Simulation summary

Compound & Symmetry & Theory & C$_{13}$ [GPa] & C$_{33}$ [GPa] & C$_{44}$ [GPa] & VRH Poisson's ratio & Aggregate compressional wave velocity V$_{P}$ [km s⁻¹] & Shear sound speed (polycrystalline) [km s⁻¹] \\
\hline
Ti$_{2}$Au & I4/mmm, tetragonal & LDA & 155.5 & 187.2 & 99.43 & 0.352 & 4.835 & 2.308 \\
SrPtH$_{2}$ & R$\bar{3}$m, rhombohedral & PBEsol & 33.89 & 53.47 & 12.78 & 0.347 & 2.962 & 1.432 \\
Na$_{2}$AgNbO$_{4}$ & I$\bar{4}$2m, tetragonal & GAM & 38.55 & 58.32 & 23.88 & 0.332 & 4.332 & 2.174 \\
Cd$_{3}$Mg$_{4}$S$_{6}$Se & R3m, rhombohedral & PBEsol & 39.73 & 90.98 & 14.69 & 0.363 & 4.795 & 2.223 \\